First-principles data

In on Al's site near the interface of amorphous Al2O3 on amorphous InGa3Zn2O8, 1.4 Å into the amorphous Al2O3 from interface 1, at a site bonded to 4 O by HISS (remark: one site in one model; shallow levels aren't counted) -> lowest-formation-energy charge state across the whole amorphous InGa₃Zn₂O₈ band gap 0.00 e